Calculated properties

amorphous Mg50Al28Ta13Si9 oxide | a learned potential | ρ 3.911 g cm⁻³ | total atom concentration 83.34 atoms/nm³ | mean coordination number (CN) of cations 4.787
a-Sb$_{0.43}$Se$_{0.13}$S$_{0.44}$ | r2SCAN+rVV10 (remark: a learned potential made the glass) | ρ 4.435 g cm⁻³ | Young's modulus of elasticity 19.5 GPa | average atomic coordination 2.53 | average bond length d$_{avg}$ 2.553 Å | energy of formation ΔE$_{f}$ -0.191 eV atom⁻¹
a-Co$_{0.57}$Si$_{0.19}$P$_{0.24}$ | r²SCAN (remark: a learned potential made the glass) | ρ 6.850 g cm⁻³ | average atomic coordination 10.3 | average bond length d$_{avg}$ 2.435 Å | energy of formation ΔE$_{f}$ -0.254 eV atom⁻¹
a-Al$_{0.58}$Sc$_{0.34}$Hf$_{0.08}$O$_{1.54}$ | r2SCAN+rVV10 (remark: a learned potential made the glass) | ρ 4.014 g cm⁻³ | Young's modulus of elasticity 148 GPa | cation coordination number (mean) 5.16 | average bond length d$_{avg}$ 1.955 Å | energy of formation ΔE$_{f}$ -3.46 eV atom⁻¹
Fe$_{0.43}$Co$_{0.38}$B$_{0.19}$ amorphous alloy | r²SCAN (remark: a learned potential made the glass) | ρ 7.821 g cm⁻³ | average atomic coordination 12.3 | average bond length d$_{avg}$ 2.450 Å | energy of formation ΔE$_{f}$ 0.00888 eV atom⁻¹
a-Ta$_{0.59}$Lu$_{0.22}$Si$_{0.19}$O$_{2.185}$ | r2SCAN+rVV10 (remark: a learned potential made the glass) | ρ 7.020 g cm⁻³ | Young's modulus of elasticity 88.6 GPa | cation coordination number (mean) 5.49 | average bond length d$_{avg}$ 1.989 Å | energy of formation ΔE$_{f}$ -3.15 eV atom⁻¹
amorphous In76Sn14Zn10 oxide | r2SCAN+rVV10 (remark: a learned potential made the glass) | ρ 6.734 g cm⁻³ | Young's modulus of elasticity 109 GPa | cation coordination number (mean) 5.55 | average bond length d$_{avg}$ 2.136 Å | energy of formation ΔE$_{f}$ -1.76 eV atom⁻¹
a-Nb$_{0.36}$Ge$_{0.27}$Si$_{0.21}$Ta$_{0.16}$O$_{2.26}$ | r2SCAN+rVV10 (remark: a learned potential made the glass) | ρ 4.189 g cm⁻³ | Young's modulus of elasticity 61.8 GPa | cation coordination number (mean) 4.75 | average bond length d$_{avg}$ 1.839 Å | energy of formation ΔE$_{f}$ -2.60 eV atom⁻¹
a-Si$_{0.55}$Al$_{0.27}$B$_{0.11}$Ti$_{0.07}$O$_{1.81}$ | r2SCAN+rVV10 (remark: a learned potential made the glass) | ρ 2.463 g cm⁻³ | Young's modulus of elasticity 75.1 GPa | cation coordination number (mean) 4.04 | average bond length d$_{avg}$ 1.666 Å | energy of formation ΔE$_{f}$ -2.96 eV atom⁻¹
a-Ge$_{0.29}$Sb$_{0.12}$Te$_{0.342}$Se$_{0.248}$ | a learned potential | ρ 5.153 g cm⁻³ | total atom concentration 31.37 atoms/nm³ | average coordination number Z 2.858
a-Ti$_{0.62}$Ge$_{0.27}$Zr$_{0.11}$O$_{2}$ | r2SCAN+rVV10 (remark: a learned potential made the glass) | ρ 4.265 g cm⁻³ | Young's modulus of elasticity 118 GPa | cation coordination number (mean) 5.46 | average bond length d$_{avg}$ 1.936 Å | energy of formation ΔE$_{f}$ -2.91 eV atom⁻¹
a-Ti$_{0.64}$Ta$_{0.31}$Si$_{0.05}$O$_{2.155}$ | r2SCAN+rVV10 (remark: a learned potential made the glass) | ρ 5.189 g cm⁻³ | Young's modulus of elasticity 104 GPa | cation coordination number (mean) 5.55 | average bond length d$_{avg}$ 1.935 Å | energy of formation ΔE$_{f}$ -3.18 eV atom⁻¹
a-Ni$_{0.56}$Si$_{0.2}$B$_{0.24}$ | r²SCAN (remark: a learned potential made the glass) | ρ 6.915 g cm⁻³ | average atomic coordination 10.9 | average bond length d$_{avg}$ 2.354 Å | energy of formation ΔE$_{f}$ -0.236 eV atom⁻¹
amorphous In50Sn43Ga7 oxide | r2SCAN+rVV10 (remark: a learned potential made the glass) | ρ 6.694 g cm⁻³ | Young's modulus of elasticity 123 GPa | cation coordination number (mean) 5.75 | average bond length d$_{avg}$ 2.108 Å | energy of formation ΔE$_{f}$ -1.80 eV atom⁻¹
a-AlYHfSiO$_{x}$N$_{y}$ (Al:Y:Hf:Si = 44:23:19:14, O:N = 92:8) | r2SCAN+rVV10 (remark: a learned potential made the glass) | ρ 4.943 g cm⁻³ | Young's modulus of elasticity 131 GPa | cation coordination number (mean) 5.16 | average bond length d$_{avg}$ 2.010 Å | energy of formation ΔE$_{f}$ -3.27 eV atom⁻¹
a-Bi$_{0.63}$W$_{0.37}$O$_{2.055}$ | r2SCAN+rVV10 (remark: a learned potential made the glass) | ρ 7.712 g cm⁻³ | Young's modulus of elasticity 43.3 GPa | cation coordination number (mean) 5.44 | average bond length d$_{avg}$ 2.149 Å | energy of formation ΔE$_{f}$ -1.83 eV atom⁻¹
Zr$_{0.57}$Ni$_{0.43}$ amorphous alloy | r²SCAN (remark: a learned potential made the glass) | ρ 7.343 g cm⁻³ | average atomic coordination 12.2 | average bond length d$_{avg}$ 2.920 Å | energy of formation ΔE$_{f}$ -0.261 eV atom⁻¹
amorphous Zn42Mg30Al18Sn10 oxide | r2SCAN+rVV10 (remark: a learned potential made the glass) | ρ 4.553 g cm⁻³ | Young's modulus of elasticity 118 GPa | cation coordination number (mean) 4.58 | average bond length d$_{avg}$ 1.977 Å | energy of formation ΔE$_{f}$ -2.28 eV atom⁻¹
Hf-Ta-Y-O glass (cation ratio Hf:Ta:Y = 82:11:7) | r2SCAN+rVV10 (remark: a learned potential made the glass) | ρ 8.908 g cm⁻³ | Young's modulus of elasticity 140 GPa | cation coordination number (mean) 6.35 | average bond length d$_{avg}$ 2.109 Å | energy of formation ΔE$_{f}$ -3.65 eV atom⁻¹
a-Ge$_{0.18}$As$_{0.27}$Te$_{0.082}$Se$_{0.468}$ | a learned potential | ρ 4.331 g cm⁻³ | total atom concentration 32.30 atoms/nm³ | average coordination number Z 2.653
amorphous Fe57P20W13Co10 | r²SCAN (remark: a learned potential made the glass) | ρ 9.241 g cm⁻³ | average atomic coordination 12.2 | average bond length d$_{avg}$ 2.581 Å | energy of formation ΔE$_{f}$ -0.0301 eV atom⁻¹
a-Si$_{0.66}$B$_{0.19}$Ge$_{0.15}$O$_{1.905}$ | r2SCAN+rVV10 (remark: a learned potential made the glass) | ρ 2.338 g cm⁻³ | Young's modulus of elasticity 43.6 GPa | cation coordination number (mean) 3.81 | average bond length d$_{avg}$ 1.603 Å | energy of formation ΔE$_{f}$ -2.70 eV atom⁻¹
Ni$_{0.54}$Ti$_{0.27}$Mo$_{0.19}$ amorphous alloy | r²SCAN (remark: a learned potential made the glass) | ρ 7.973 g cm⁻³ | average atomic coordination 12.3 | average bond length d$_{avg}$ 2.658 Å | energy of formation ΔE$_{f}$ -0.139 eV atom⁻¹
a-AlHfSiZrO$_{x}$N$_{y}$ (Al:Hf:Si:Zr = 44:24:21:11, O:N = 70:30) | r2SCAN+rVV10 (remark: a learned potential made the glass) | ρ 5.234 g cm⁻³ | Young's modulus of elasticity 160 GPa | cation coordination number (mean) 4.91 | average bond length d$_{avg}$ 1.942 Å | energy of formation ΔE$_{f}$ -2.70 eV atom⁻¹